{"compound": "intermetallic Fe₄Al₃", "space_group": "No. 139", "method": "PBEsol", "near-Fermi-level density of states (DOS, window half-width ≈ 0.2 eV) [states/eV per atom]": 0.678, "spin polarisation in the vicinity of the Fermi level [%]": -21.21, "largest atomic spin magnetic moment [μB]": 2.077}
{"compound": "intermetallic RhRuAl", "space_group": "No. 69", "method": "r2SCAN", "near-Fermi-level density of states (DOS, window half-width ≈ 0.2 eV) [states/eV per atom]": 0.783}
{"compound": "intermetallic Ni₂CoAl₄", "space_group": "No. 166", "method": "r2SCAN", "near-Fermi-level density of states (DOS, window half-width ≈ 0.2 eV) [states/eV per atom]": 0.731}
{"compound": "titanium tantalum germanide TiTa₅Ge₃", "space_group": "No. 146", "system": "+1.6% biaxial strain parallel to (0001)", "method": "r2SCAN", "near-Fermi-level density of states (DOS, window half-width ≈ 0.2 eV) [states/eV per atom]": 0.441, "total energy per atom referenced to zero strain [meV/atom]": 4.322, "mean in-plane stress σ∥ (positive = tensile) [GPa]": 2.331}